PBEsol + Boltzmann transport gives face-centered cubic Al(111) with one adsorbed Ta atom in each surface cell (lateral cell area of 111 Å²) (remark: the same calculation in r2SCAN missed its lab check) a diffuseness 1 - p of electron scattering (share of drift momentum lost, 0 if specular) of 0.812, an added resistivity times thickness per surface of a thick film of 7.25 μΩ cm nm, a diffuse-scattering cross-section per defect of 35.6 Å² and a rise in resistivity times thickness over the clean surface's, scaled to one defect per nm² of 3.18 μΩ cm nm.